Simulation summary

1. HgZn2O3 (Cm): PBEsol formation energy -1.02 eV per atom